DFT-r2SCAN run on CaYAgAl (F-43m), neutral silver vacancy (V_Ag), 32-atom cell finished: avg. 1NN radial relaxation around the defect (+ outward, − inward) = -0.024 angstrom, maximum change in position of a host atom = 0.058 angstrom
SG4 run on V2MoB4 (Immm) finished: electronic DOS in a window of about ±0.4 eV centered on the Fermi energy = 0.415 states/eV per atom
vdW-DF2 run on (11-20) LaAuZnAs2 surface (P3m1), 8.6 Å film finished: calculated smallest direct gap = 0.760 eV
DFT-PBEsol run on Rb2MgZnF6 (P4/mmm), neutral native magnesium interstitial (Mg_i), 30-atom cell finished: calculated largest spacing between adjacent energy levels near the Fermi level = 3.528 eV, calculated E_LUMO − E_HOMO = 3.528 eV